We ran r²SCAN on the O₄RuTi(100) surface [No. 113] (7.0 Å thick film) and found that its work function is 6.49 eV.

When the NiZr₂(101) surface [No. 140] (6.0 Å thick film) is calculated with PBEsol, the work function is 3.64 eV.

We ran PBEsol on the GeSiW(100) surface [No. 107] (8.1 Å thick film) and found that its work function is 4.91 eV.

We ran PBE on a (110) film of Fe (about 8 Å thick, with Co for the outermost Fe) and found that its work function is 4.77 eV.